First-principles data

Crystal; Symmetry; Case; Theory; Remark; Substitution energy [eV]
SrIr2; Fd-3m; Ru substituting for Ir, 1 in 16; GGA-PBEsol; -; 0.9
Bi3SbTe6; -; Mn_Bi (site 1 of 3) in a sheet, 1 in every 6 substituted; GGA-PBE; -; 0.7
cubic ZrP2O7; Pa-3, no. 205; Cl_O (next to 2 P), 1 in every 28 substituted; LAK; doubtful: it includes the strain energy of another functional's geometry; 5.6
Hf6CN5; P-3m1; S substituting for N (site 1 of 3), 1 in 15; MACE-MPA-0 (machine-learned potential); -; 2.0